Calculated properties

PBEsol predicts that NaCeZr$_2$N$_4$ (#166) has a formation energy from the elements of -1.45 eV atom⁻¹.
r2SCAN predicts that dimanganese arsenide (#215) has a formation energy from the elements of -0.34 eV atom⁻¹.
r2SCAN gives kesterite-type CuZn$_2$InS$_4$ a formation energy from the elements of -0.81 eV atom⁻¹.
In experiments on SmAlO3 (Pnma), the formation enthalpy is -1790 kJ/mol (perovskite, 298 K). HSE06 gives orthorhombic samarium aluminate a formation energy from the elements of -3.43 eV atom⁻¹.
r2SCAN+U gives ZnV$_3$O$_8$ (#46) a formation energy from the elements of -2.27 eV atom⁻¹.
r2SCAN gives MnNi2Pt3 (Pmmm) a formation energy from the elements of -0.32 eV atom⁻¹.
r2SCAN gives Cs$_6$RhPd$_{23}$Te$_{12}$ (#8) a formation energy from the elements of -0.48 eV atom⁻¹.
r2SCAN predicts that CaTi$_4$Sn$_3$O$_{12}$ (#59) has a formation energy from the elements of -2.70 eV atom⁻¹.
r2SCAN predicts that CsGaSe2 (I-4m2) has a formation energy from the elements of -1.06 eV atom⁻¹.
When AsI3 (D0_5, trigonal, R-3) is measured, the formation enthalpy is -58.2 kJ/mol (298 K). r2SCAN+rVV10 predicts that arsenic triiodide (#147) has a formation energy from the elements of -0.19 eV atom⁻¹.
r2SCAN+rVV10 predicts that Rb3Mg3H2Br7 (Cmcm) has a formation energy from the elements of -1.51 eV atom⁻¹.
r2SCAN gives Pd$_5$Ag$_4$Al (#65) a formation energy from the elements of -0.28 eV atom⁻¹.